Computed values

1. Cd3MgZn2Se5Te (space group Cm), +2.25% shear strain between [100] and [010]: DFT-HSE06 average nearest-neighbor distance ⟨dNN⟩ 2.549 Å, minimum distance from Cd to its nearest neighbors 2.638 Å, maximum distance from Cd to its first-shell neighbors 2.819 Å
2. B4SbAsP2 (space group Pm, #6), under +4.5% shear between [010] and [001]: DFT-HSE06 average nearest-neighbor distance ⟨dNN⟩ 1.999 Å, minimum distance from P to its nearest neighbors 1.917 Å, maximum distance from P to its first-shell neighbors 2.027 Å
3. AgGaS2 (space group R-3m), +2.25% shear strain between [11-20] and [1-100]: DFT-HSE06 average nearest-neighbor distance ⟨dNN⟩ 2.380 Å, minimum distance from S to its nearest neighbors 2.361 Å, maximum distance from S to its first-shell neighbors 2.470 Å
4. FeRh2Al3 (space group P4/mmm, #123), under +3.6% shear between [100] and [001]: DFT-r2SCAN average nearest-neighbor distance ⟨dNN⟩ 2.483 Å, minimum distance from Fe to its nearest neighbors 2.438 Å, maximum distance from Fe to its first-shell neighbors 2.490 Å